Simulation summary

- beta-InSe, Nb_In, substitution level 1/16: r²SCAN+D3(BJ) cell parameter a 4.021 angstrom, c lattice constant 16.93 angstrom, mean dopant–neighbour distance over the 4 closest atoms 2.610 angstrom, relative change in mean atomic volume -0.578 %
- Ta2Mo (P-3m1), Nb substituting for Ta (next to 6 Mo and 2 Ta), 1 in 24: DFT-PBEsol near-Fermi-level density of states (DOS, window half-width ≈ 0.4 eV) 0.958 states/eV per atom
- WMoGeSi3 (Cmcm): r²SCAN+D3(BJ)+SOC ΔE_f -0.32 eV/atom
- monoclinic Fe2CoPt5Ni2 (P2/m): DFT-r2SCAN near-Fermi-level density of states (DOS, window half-width ≈ 0.4 eV) 0.736 states/eV per atom, spin polarization P close to the Fermi level -59.11 %, maximum spin magnetic moment on a single atom 3.360 μ_B
- tetragonal MnPd4 (I4/m), (110) slab, 4.3 Å thick film: PBEsol+DMFT (remark: not the ground state) calculated bandgap energy 0.00 eV
- tetragonal Pt9Zn2In (P4/mmm): optPBE-vdW near-Fermi-level density of states (DOS, window half-width ≈ 0.4 eV) 0.772 states/eV per atom
- orthorhombic CoNi3Cu2Al6 (Amm2), Ga_Al (next to 6 Al, 2 Cu and 6 Ni), substitution level 1/12: DFT-HSE06 ΔE_sub 0.49 eV
- monoclinic Hf3ZrN2 (C2/m), neutral Va_N (next to 5 Hf and 1 Zr), simulation box of 36 atoms: rev-vdW-DF2 near-Fermi-level density of states (DOS, window half-width ≈ 0.4 eV) 0.669 states/eV per atom
- hexagonal Sc3RhPd2Ga3 (P-62m): DFT-r2SCAN cell parameter a 7.333 angstrom, c lattice constant 3.279 angstrom
- rhombohedral Sc4AgZn2In (R-3m), Hg_Zn, substitution level 1/8: r²SCAN+SOC near-Fermi-level density of states (DOS, window half-width ≈ 0.4 eV) 0.755 states/eV per atom
- monoclinic Ir3RhSi4 (Pm), In_Si (site 3 of 4), substitution level 1/16: r²SCAN+SOC near-Fermi-level density of states (DOS, window half-width ≈ 0.4 eV) 0.358 states/eV per atom
- monoclinic HgGa4Sb4Se (Cm), Sn_Sb (site 4 of 4), substitution level 1/12: r²SCAN+SOC (remark: doubtful: it includes the strain energy of another functional's geometry) ΔE_sub 0.74 eV
- tetragonal LuCuAs2 (P4/nmm): mBEEF calculated bandgap energy 0.00 eV
- YHBrI (P63mc), sheet, 2 layers: HISS (remark: doubtful) EA 2.29 eV
- monoclinic CaTiGeO5 (C2/c), P_O (next to 1 Ge), substitution level 1/20: DFT-r2SCAN cell parameter a 6.688 angstrom, cell length b 9.033 angstrom, c lattice constant 7.339 angstrom, mean distance between the dopant and the closest atom 2.164 angstrom, relative change in mean atomic volume 4.079 %
- hexagonal NiCl2 (P63mc), 2D slab, 3-layer: HISS (remark: doubtful) electron band mass 1.28 mₑ